Computed values

Ti3WPd2 (space group Cmmm) (at 4.5 GPa) was studied in PBEsol, where its lowest zone-center optical phonon frequency (negative if imaginary) equals 105.3 cm-1.